Calculated properties

Mg3HfCu8(10-11) surface in R3m by DFT (r2SCAN) → specific surface energy 1.54 J/m²
Ni15RhSi8O32 in P-1 by hybrid DFT (HSE06) (remark: the magnetic order is undecided) → net magnetization 0.02 μB/atom
Fe2CuGe2 in Pmma, (001) surface by DFT (r2SCAN) → specific surface energy 1.62 J/m²
CuCdAlS3 in Cm, bismuth atom occupying a sulfur lattice site (Bi(S)) by the study of a defect (r2SCAN, along one configuration coordinate) → FWHM of the defect emission band at 300 K 0.28 eV, defect electron-phonon coupling strength (Huang-Rhys S) 9.3
Er4OsBr4 in C2/c by DD-r2SCANH (remark: 4f levels left out) → minimum direct energy gap less the fundamental gap with the dielectric-dependent hybrid DD-r²SCANH 0.01 eV
La3Pd4Ga7(001) surface in C2/m by DFT (r2SCAN) → specific surface energy 1.02 J/m²
SrCu9Si2(301) surface in I4_1/amd by DFT (r2SCAN) → specific surface energy 1.45 J/m²
Al3Si(211) surface in Pm-3m by DFT (r2SCAN) → specific surface energy 0.80 J/m²
As2Se5 in Fdd2 by hybrid DFT (HSE06) → calculated E_g (direct) 2.47 eV, calculated band gap with SOC 2.41 eV
SnSb2Te4 in R-3m by HSE06+D3 → calculated E_g (direct) 0.22 eV, calculated band gap with SOC 0.18 eV, crystallographic density D_x 6.81 g/cm^3, energy relative to the most stable decomposition products 0 meV atom⁻¹; vs lab value: density = 6.493 g/cm³ (trigonal, calculated from lattice parameters)
MnPd2 in Pnma, neutral manganese vacancy (V(Mn)), at the Mn-rich extreme by DFT (r2SCAN) → ΔE_f 2.67 eV
K2TiTeO6 in R3 by hybrid DFT (HSE06) → calculated E_g 4.18 eV